* AlScO3 perovskite (Pnma, orthorhombic), Ta_{Al} defect, 1/8 substitution: WC (remark: doubtful: differences from other cells or methods may come from unequal k-meshes, smearings or other settings) largest spin moment on one atom 0.480 μB
* SnW2NbS8 (P3m1, trigonal), neutral V_{W} defect (site 2 of 2), supercell of 36 atoms: r²SCAN density of states within about 0.4 eV of the Fermi level 0.248 states/eV per atom
* ScAuIn5 (P4/mmm), neutral In-on-Au antisite, 28-atom cell: PBEsol density of states within about 0.4 eV of the Fermi level 0.449 states/eV per atom
* Sn4Ti6Zr (R-3m, rhombohedral): OFR2 formation energy -0.43 eV/atom
* Ag2ThBa2Se5 (C2/m, monoclinic), Sr_{Ba} defect, 1/6 substitution: HSE06 (remark: doubtful: it includes the strain energy of another functional's geometry) substitution energy 0.42 eV
* TiPt2Se3Te3 (P3m1), Br substituting for Te (site 3 of 3), 1 in 12: r2SCAN+rVV10 (remark: doubtful: the cells may be in different spin or electronic states, so their differences needn't come from the stated change) density of states within about 0.4 eV of the Fermi level 0.371 states/eV per atom, spin polarisation near the Fermi level 31.92 %, net spin moment of the cell 1.51 μB, largest spin moment on one atom 0.577 μB
* ZrPdSb (Pnma), (001) surface, 11.9 Å film: r²SCAN work function 3.75 eV
* Ni9Mn2Sb (P4/mmm, tetragonal), Si_{Sb} defect, 1/4 substitution: r²SCAN (remark: doubtful) substitution energy -1.15 eV
* AuCo2V2(1 0 0) slab (P4/mbm, tetragonal), 10.2 Å thick film: HSE06 work function 4.11 eV
* CaYCu2Ga4 (Amm2): SevenNet-0 (machine-learned potential) volume 18.2 Å³/atom
* Zr6HfN7 (I4/mmm, tetragonal): TM (remark: doubtful: it includes the strain energy of another functional's geometry) formation energy -1.89 eV/atom
* PtSnO4 (C2/m, monoclinic), 2D sheet, 2 monolayers: rVV10 hole mass (harmonic mean over directions) 2.032 m_e